DFT results

monoclinic hafnium oxide, Al-on-Hf substitution complexed with a N-on-O substitution, charge -1, spin 1/2, on the O site with 3 Hf at a mean 2.08 Å, about C1 symmetry, nucleus: O with 1 Al at 1.85 Å and 2 Hf at 2.02 to 2.12 Å, 2.73 Å from the atom with the most spin | HSE06 (remark: this charge is never the stable one) | ¹⁷O HFC principal value Aii (lowest in magnitude) -3.71 MHz | oxygen-17 hyperfine interaction tensor eigenvalue with the middle absolute value -3.76 MHz | largest-magnitude principal value of the ¹⁷O hyperfine tensor -12.2 MHz | A_iso^core(¹⁷O) 2.01 MHz
α-quartz silica (space group P3221, trigonal), P-on-Si substitution complexed with H in an interstitial position, charge +1, spin 1/2, about C1 symmetry, nucleus: O with 1 P at 1.51 Å and 1 Si at 1.65 Å, 1.51 Å from the atom with the most spin | HSE06 (remark: this charge is never the stable one) | ¹⁷O HFC principal value Aii (lowest in magnitude) -39.2 MHz | oxygen-17 hyperfine interaction tensor eigenvalue with the middle absolute value -40.8 MHz | largest-magnitude principal value of the ¹⁷O hyperfine tensor -95.9 MHz | A_iso^core(¹⁷O) 14.0 MHz
sapphire (alumina), C-on-Al substitution complexed with an O vacancy, charge 0, spin 1/2, about C1 symmetry, nucleus: O with 1 C at 1.47 Å and 3 Al at 1.90 to 2.21 Å, 1.47 Å from the atom with the most spin | HSE06 (remark: this charge is never the stable one) | ¹⁷O HFC principal value Aii (lowest in magnitude) -0.41 MHz | oxygen-17 hyperfine interaction tensor eigenvalue with the middle absolute value -1.73 MHz | largest-magnitude principal value of the ¹⁷O hyperfine tensor -28.1 MHz | A_iso^core(¹⁷O) 5.09 MHz